Calculated properties

When NaLiMgZrSe4 (space group P2/m, no. 10) is calculated with HSE, the minimum distance from Zr to its nearest neighbors is 2.677 Å and the longest center-to-vertex distance in the Zr coordination polyhedron is 2.725 Å.
When ZrIrNiSn (space group R3m) (+2.4% uniaxial strain along [11-20]) is calculated with GGA-PBEsol (remark: doubtful: the cells may differ in a second way, such as a distortion that only some of them made, so their differences needn't come from the stated change), the minimum distance from Zr to its nearest neighbors is 2.746 Å.